DFT results

the reaction CuO(iPr-amd)* → Cu(iPr-amd)* + O* on Cu(111), iPr-amd: N,N'-diisopropylacetamidinate | RPBE//rev-vdW-DF2 (remark: this method puts whole depositions too far uphill) | reaction energy (each species adsorbed separately): 0.29 eV
formation of AlI* and N(CH3)2* from Al(N(CH3)2)I* on the Al3Ta(110) surface terminated by aluminum | optB88-vdW//rev-vdW-DF2 (remark: this method puts whole depositions too far uphill; the surface itself rearranges) | reaction energy (each species adsorbed separately): 0.60 eV
surface reaction CH2CHCH(CH2)O_ads → CH2CH(O)CHCH_ads + H_ads on single-crystal Ir(111) | optB88-vdW//rev-vdW-DF2 (remark: not checked against measurements) | reaction energy (each species adsorbed separately): 0.18 eV
reaction MoO2Cl2* + Si* → MoO2Cl* + SiCl* on Mo/Si-terminated tetragonal MoSi2(110) | RPBE//rev-vdW-DF2 (remark: this method puts whole depositions too far uphill) | reaction energy (each species adsorbed separately): 0.11 eV
bare TiN(100), reaction [C4H9S]* + ZrCl4 → Cl* + [C4H9S]ZrCl3 at a full inhibitor layer of butanethiol (bound by BuSH → C4H9S* + ½ H2; 5.6 per nm²), 1.78 nm² cell | optB88-vdW//r²SCAN+rVV10 (remark: not checked against measurements; in the adsorbed product the ligand only bridges to the surface; other bonds change too; the reference layer relaxed to a lower form) | reaction energy (from the separated reactants to the adsorbed products): 0.66 eV
bare Ta(110), reaction BuSH → SBu* + H* (by S-H scission; BuSH = butanethiol), 1.23 nm² cell | optB88-vdW//r²SCAN+rVV10 (remark: not checked against measurements) | reaction energy (from the separated reactants to the adsorbed products, with the surface annealed): -4.13 eV
clean Si(001)-(2×1) apart from the reaction site, reaction GeH3* → GeH2* + H* (decomposition of an adsorbed fragment; the group's H moves to a surface Si atom that is three or more bonds from its site, and its Ge atom bonds to a surface Si atom that is two bonds from its site) at the two atoms of one dimer (Si-GeH3 and Ge-H), in-plane supercell area 2.36 nm² | r²SCAN+rVV10 (remark: not checked against measurements; a bare dimer is flat rather than buckled in some state) | reaction energy (to the product, at the best site found): -1.04 eV
bare tungsten(110), reaction [I]* + Hf(NMe2)4 → NMe2* + [I]Hf(NMe2)3 (Hf(NMe2)4 = tetrakis(dimethylamido)hafnium) at a full inhibitor layer of iodoethane (bound by EtI → C2H4* + I* + ½ H2; 2.7 per nm²), less one molecule per cell,, in-plane cell area 1.48 nm² | optB88-vdW//r²SCAN+rVV10 (remark: not checked against measurements; the reference layer relaxed to a lower form) | reaction energy (from the separated reactants to the adsorbed products): -1.10 eV | reaction energy (from the separated reactants to the separated products): -0.17 eV
dissociation of adsorbed TiBr2 into adsorbed TiBr and an adsorbed Br atom on Al-terminated γ-TiAl(110) | optB88-vdW//rev-vdW-DF2 (remark: this method puts whole depositions too far uphill) | reaction energy (each species adsorbed separately): 0.72 eV
the reaction CHNH2* → NH2* + CH* on Co/Si-terminated CoSi2(110) | optB88-vdW//rev-vdW-DF2 (remark: not checked against measurements) | reaction energy (each species adsorbed separately): -0.77 eV
native oxide of molybdenum, modeled as amorphous MoO3 with 4.1 OH per nm², reaction O-H* + MoCl5 → O-MoCl4* + HCl at a full inhibitor layer of 3-hexyne (bound by hexyne + H* → C6H11*; 2.7 per nm²), in-plane cell area 1.46 nm² | optB88-vdW//r²SCAN+rVV10 (remark: not checked against measurements; one patch of a glass that a learned potential made; the separated products may be too high) | reaction energy (from the separated reactants to the separated products): 0.17 eV
a-Al2O3 with an OH site density of 7.2 sites/nm², reaction WF6 → WF5* + F* at a full inhibitor layer of acetic acid (bound by AcOH + OH* → C2H3O2* + H2O; 5.4 per nm²), less one molecule per cell,, in-plane cell area 1.11 nm² | ωB97M-V//r²SCAN+rVV10 (remark: not checked against measurements; a product has no bond to the surface, and might desorb; a surface atom is drawn up, over an unknown barrier; one patch of a glass that a learned potential made; the reference layer relaxed to a lower form; the slab has a lower form) | reaction energy (from the separated reactants to the adsorbed products): -0.27 eV
the reaction Rh(CH2CHCH2)* + O* → Rh(CH2CHCH)* + OH* on Rh(111) | optB88-vdW//rev-vdW-DF2 (remark: this method puts whole depositions too far uphill) | reaction energy (each species adsorbed separately): 0.16 eV
Ge(111) with a single hydrogen atom chemisorbed on each first-layer germanium atom, etch step (*Ge)GeF3 + HF(g) → *GeH + GeF4(g) (HF breaking the last Ge-Ge back bond; once the site has reacted with 2 HF), A_cell = 1.25 nm² | rev-vdW-DF2//r²SCAN+rVV10 (remark: not checked against measurements; may include the relief of strain in an etched pit; other bonds change too; the product probably lies well above its usual form) | reaction energy (from the separated reactants to the separated products): 1.22 eV
Si(100)-(2×1), with one H on each dimer atom, reaction Si-H* + SiH3Cl → Si-Cl* + SiH4, 1.18 nm² cell | HSE06-D3(BJ)//r²SCAN+rVV10 (remark: not checked against measurements) | reaction energy (from the separated reactants to the adsorbed products): -0.31 eV | reaction energy (from the separated reactants to the separated products): -0.10 eV | desorption energy of the gaseous product: 0.21 eV
surface reaction CH2C(O)CHC(CH)O_ads → CH2C(O)CHC(C)O_ads + H_ads on single-crystal Mo(321) | r²SCAN+rVV10//rev-vdW-DF2 (remark: not checked against measurements) | reaction energy (each species adsorbed separately): -0.69 eV